DFT results

1. orthorhombic ordered Hf0.5Zr0.5IrW (Imm2): MS-B86bl (remark: doubtful: the cell and its end members may not have kept one structure) E_mix (ref. HfZrW4 and HfZrIr4, both F-43m) -61.37 meV per atom
2. rhombohedral HfZrIrW3 (R3m): optB88-vdW (remark: doubtful: the cell and its end members may not have kept one structure) E_mix (ref. HfZrW4 and HfZrIr4, both F-43m) -19.46 meV per atom